## the Σ99 (771)[1-10] symmetric tilt grain boundary in fcc Cu, pulled along its normal at 0 K with the lateral lattice held, 66-site bicrystal 2.5 Å across at its narrowest with boundaries 12 Å apart
RPBE results
remark: not checked against measurements; a lower structure of the boundary exists; the boundary gave way in part first, so it may depend much on the loading steps; too small to tell from the scatter between runs
(σ_max − σ_max,bulk)/σ_max,bulk, bulk pulled the same way in its primitive cell: -3.5 %